DFT results

| formula | space group | theory | bulk modulus [GPa] |
|---|---|---|---|
| orthorhombic lanthanum dititanate | Cmc21, orthorhombic | r²SCAN | 141 |